Simulation summary

Calculations on FeRhPt (I4mm) (+2.4% shear strain between [001] and [100]) with r2SCAN meta-GGA (remark: not the ground state) yield a calculated band gap of 0.00 eV.
Calculations on Mg4SSe3 (Pmm2) with MACE-MPA-0 (machine-learned potential) yield a volume of 26.2 Å³ per atom.
Calculations on HfNb3Pt4Si4 (Pm) with DFT (PBEsol) yield a density of states within about 0.4 eV of the Fermi level of 0.521 states/eV per atom.
With HSE06 hybrid DFT, we obtain for MgGaAlSe3Te (P1) a density of 4.215 g/cm³, a mean distance to the nearest neighbour of 2.461 Å, a lattice constant a of 5.837 Å, a lattice constant b of 5.940 Å, a lattice constant c of 6.810 Å and a mean distance from the Mg site to its 4 nearest neighbours of 2.639 Å.
With HSE06 hybrid DFT, we obtain for ScZr2Au3Al3 (Amm2) a density of states within about 0.2 eV of the Fermi level of 0.300 states/eV per atom.
Calculations on Sr4TiCoO8 (Cmmm) (at 12 GPa) with DFT (PBEsol) yield a volume of 11.9 Å³ per atom.
Calculations on CdNi2 (Pnma) with r²SCAN+rVV10 yield a net moment of 0.14 μB per atom.
With optPBE-vdW, we obtain for MnFeCo2Ni4 (Pmm2) a net moment of 1.41 μB per atom.
With DFT (PBEsol), we obtain for In4N2AsSb (P-4m2) a volume of 22.4 Å³ per atom.
Calculations on Y2ZnSnO6 (C2/m) (at a pressure of 2.5 GPa) with r2SCAN meta-GGA yield an onset of strong absorption (10 per μm) of 5.133 eV, a reflectance at 589 nm of 12.11 %, a refractive index at 589 nm of 2.067, an extinction coefficient at 589 nm of 0.000, a refractive index at 193 nm of 2.742 and an extinction coefficient at 193 nm of 0.812.
With MACE-MPA-0 (machine-learned potential), we obtain for Y6In3O2 (I4/mmm) ((001)-plane biaxial strain: +2.4%) a volume of 25.6 Å³ per atom.
Calculations on Sr6AlGaO2 (P4/mmm) (ordered P4/mmm structure with 67% unlike-atom pairs) with HSE06 hybrid DFT yield a calculated band gap of 0.00 eV.
With HSE06 hybrid DFT, we obtain for tetragonal yttrium dicarbide (I4/mmm) a density of states within about 0.2 eV of the Fermi level of 0.217 states/eV per atom and a mean Fermi velocity of 10.67 10⁵ m/s.
With DFT-LDA, we obtain for CCl4 (carbon tet) (I-42m) a mean electron mass of 1.39 electron masses.
Calculations on Fe2Pt3Pd7 (C2/m) (sheared by +1.8% between the [010] and [100] axes) with HSE12s yield a density of states within about 0.4 eV of the Fermi level of 0.469 states/eV per atom, a spin polarisation near the Fermi level of -51.70 %, a largest spin moment on one atom of 3.992 μB, an energy relative to the unstrained cell of 1.140 meV/atom and a shear stress of 1.388 GPa.
With EAM (force field), we obtain for TiMo7 (P4/mmm) a volume of 15.8 Å³ per atom.
With r2SCAN meta-GGA, we obtain for CaLaPTe (R3m) a hole mass (harmonic mean over directions) of 0.417 m_e, a shear modulus (Hill average) of 33.56 GPa, a Young's modulus (Hill average) of 83.30 GPa, an elastic constant C11 of 99.22 GPa and an elastic constant C12 of 29.89 GPa.
Calculations on In3AlGa2P3Sb3 (P31m) (ordered P31m structure with 33% unlike-atom pairs) with DFT (PBEsol) yield an energy relative to the P31m order with 67% unlike pairs of -0.241 meV/atom.
Calculations on Ta2MoSe2Te4 (P3m1) with rev-vdW-DF2 yield an energy of formation of -0.36 eV per atom.
Calculations on Sb2O3 (antimony sesquioxide) (C2/m) with r²SCAN+D3(BJ) yield an energy of formation of -1.30 eV per atom. Experiment gives Sb2O3 (cubic, Fd-3m) a formation enthalpy of -716.1 kJ/mol (298 K).
Calculations on Cu2InAlS2Se2 (P1) (at a pressure of 1.5 GPa) with DFT (PBEsol) yield a mean electron mass of 0.11 electron masses.
Calculations on La2Pt3Ag3 (Amm2) ((001)-plane biaxial strain: +1.2%) with PET-OMat-S (machine-learned potential) yield a volume of 21.8 Å³ per atom.
With MACE-MPA-0 (machine-learned potential), we obtain for V6MoFe (P4/mmm) an energy of formation of -0.08 eV per atom.
With AM05, we obtain for Ti2AlC MAX phase ((10-10)-plane biaxial strain: +4.5%) a density of states within about 0.2 eV of the Fermi level of 0.379 states/eV per atom.